r²SCAN run on (110) Au8Pd surface [I4/mmm, No. 139], thickness t = 18.2 Å finished: average DOS within approximately ±0.2 eV of the Fermi level = 0.302 states/eV per atom